[DFT-LDA] Zn4Ge4TeSe3 in P3m1 (remark: doubtful: the cell and its end members may not have kept one structure): mixing energy relative to ZnGeTe and ZnGeSe in the P3m1 structure = 10.17 meV/atom